compound, symmetry, case, theory, formation energy E_f [eV]
Ru₂BiO₆, "P-31m, #162", "neutral Va_O center, O-rich", DFT-r2SCAN, 3.0
quadruple perovskite Ru₄Cu₃LaO₁₂, -, "neutral Va_O center, O-rich", DFT-r2SCAN, 3.7
Ca₂BN, "Cmcm, #63", "neutral Va_N center, N-rich", DFT-r2SCAN, -0.3
Ge2ON2, Cmc21, "neutral N vacancy, N-rich", DFT-r2SCAN, 3.1
tetragonal SFRO, -, "neutral Va_O center, O-rich", DFT-r2SCAN, 4.7
NiTaGe, "Pnma, #62", "neutral Va_Ta center, Ta-rich", DFT-r2SCAN, 1.9
HfMgBi₂O₆, "R3, #146", "neutral Va_O center, O-rich", DFT-r2SCAN, 4.7
Ni₉ZnO₁₀, "P-1, #2", "neutral Va_O center, O-rich", r²SCAN+U, 4.6
TiMnLa₂O₆, "P2₁/c, #14", "neutral Va_Ti center, Ti-rich", r²SCAN+U, 7.6
FeThAsN, "P4/nmm, #129", "neutral Va_N center, N-rich", DFT-r2SCAN, 2.8
TaRu3, P-6m2, "neutral Ta vacancy, Ta-rich", DFT-r2SCAN, 1.6
Al₂GeSe, "I-42d, #122", "neutral Va_Al center, Al-rich", DFT-r2SCAN, 2.4